Computed values

compound; space group; method; remark; enthalpy of mixing ΔH_mix from the Fm-3m end members MgNi2In and MgLi2In [meV per atom]
tetragonal MgLiNiIn; I-4m2, #119; revTPSS; doubtful: it includes the strain energy of another functional's geometry; -24.10